Formula  Symmetry  System  Theory  Remark  Formation energy per atom [eV atom⁻¹]  measured
Bi₄SSeTe₄  C2/m  two-dimensional (2D) nanosheet, 1-layer  MACE-MPA-0+D3(BJ) (machine-learned potential)  -  -0.26  -
In₄TeSeS₂  Cm, no. 8  -  PET-OMAD-S+D3(BJ) (machine-learned potential)  -  -0.44  -
monoclinic La<sub>2</sub>AlGaO<sub>6</sub>  C2/m, #12  -  PBE+D3  -  -3.11  -
monoclinic Ga<sub>2</sub>AsI  Cm, #8  2D slab, thickness 1 layer  r2SCAN  doubtful: it includes the strain energy of another functional's geometry  -0.23  -
Mo2SSe3  C2/m  -  PBE+D3(BJ)  -  -0.76  -
ScSnGeSbSe5  P3m1  -  r2SCAN  doubtful: it includes the strain energy of another functional's geometry  -0.70  -
monoclinic Ca<sub>4</sub>Li<sub>7</sub>Al  P2/m, #10  -  PBEsol  -  -0.05  -
NiCuAl2  Cm  -  BLYP  doubtful: it includes the strain energy of another functional's geometry  -0.36  -
W14TaMo  I-42m  -  r2SCAN+rVV10  doubtful: it includes the strain energy of another functional's geometry  0.09  -
ReMo2O9  P-3m1  -  r2SCAN  -  -1.92  -
orthorhombic Sn<sub>2</sub>GeSiO<sub>8</sub>  Imm2, #44  -  MACE-MPA-0 (machine-learned potential)  -  -1.97  -
chalcopyrite magnesium silicon arsenide  -  -  LDA  -  -0.30  -
rhombohedral antimony telluride  R-3m, #166  -  LDA  doubtful: it includes the strain energy of another functional's geometry  -0.11  formation enthalpy -56.49 kJ/mol (273 K, metal solution calorimetry)
rhombohedral CuAl<sub>2</sub>S<sub>4</sub>  R3m, #160  2D slab, thickness 1 layer  MACE-MPA-0 (machine-learned potential)  doubtful: it includes the strain energy of another functional's geometry  -0.76  -
SrSn2Pb  P4/mmm  -  MACE-MPA-0 (machine-learned potential)  -  -0.37  -
orthorhombic CoPt  Pmma, #51  -  PBEsol  -  -0.06  CoPt (P4/mmm): formation enthalpy -26.8 kJ/mol, or -0.139 eV/atom (ordered)
rhombohedral MgHgSi<sub>2</sub>O<sub>6</sub>  R3, #146  -  r2SCAN+D3(BJ)  doubtful: it includes the strain energy of another functional's geometry  -2.40  -
Ga2GeSiO7  Cm  -  r2SCAN  -  -2.21  -
monoclinic Ta<sub>2</sub>PdS<sub>6</sub>  C2/m, #12  -  PET-MAD-S 1.6 (machine-learned potential)  doubtful: it includes the strain energy of another functional's geometry  -1.00  -
orthorhombic NiSn  Pnma, #62  -  SevenNet-l3i5 (machine-learned potential)  doubtful: it relaxed to a cell whose proportions differ from the given one's by over 8%  -0.21  NiSn (phase not stated): formation enthalpy -62.7 kJ/mol (298 K)
monoclinic HfSn<sub>4</sub>S<sub>10</sub>  C2/m, #12  -  MACE-MPA-0+D3(BJ) (machine-learned potential)  -  -0.77  -
monoclinic Cu<sub>3</sub>Al<sub>4</sub>  C2/m, #12  -  PBE  -  -0.11  -
Ti3Nb3Al2C4  P-3m1  -  PBE  -  -0.72  -
cubic CsScBr<sub>3</sub>  Pm-3m, #221  -  PBE  -  -1.70  -
orthorhombic Al<sub>2</sub>B<sub>4</sub>PN<sub>5</sub>  C222, #21  -  r2SCAN+rVV10  doubtful: it includes the strain energy of another functional's geometry  -0.92  -
TaNb3S8  -  sheet  PBEsol  -  -1.12  -
orthorhombic SrPbCuO<sub>3</sub>  Imm2, #44  -  MACE-MPA-0 (machine-learned potential)  -  -1.59  -
rhombohedral Zn<sub>3</sub>SSe<sub>2</sub>  R3, #146  -  MACE-MPA-0 (machine-learned potential)  -  -0.74  -
La2MgIn9  P-3m1  -  PET-OMAD-S (machine-learned potential)  -  -0.33  -
D019 Ni<sub>3</sub>Sn  -  -  PBEsol  -  -0.21  formation enthalpy -93.8 kJ/mol (LT, 298 K)
monoclinic Hg<sub>4</sub>Zn<sub>4</sub>Se<sub>3</sub>STe<sub>4</sub>  Pm, #6  -  PET-MAD-S 1.6 (machine-learned potential)  -  -0.44  -
hexagonal germanium dioxide  P6<sub>3</sub>/mmc, #194  -  MACE-MPA-0+D3(BJ) (machine-learned potential)  -  -1.67  GeO2 (phase not stated): formation enthalpy -128.6 kcal/mol (298 K)